A free-standing 0.71 nm thick (100) film of CoSi2 (Fm-3m) (5 atomic layers, both faces Si-terminated, with 7.1 F atoms/nm² adsorbed in an ordered layer on the top face) was studied in r²SCAN, where its adsorbate height h_F measured from the film's topmost atom equals 1.55 angstrom and its shortest F–Si adsorbate–substrate distance equals 1.62 angstrom.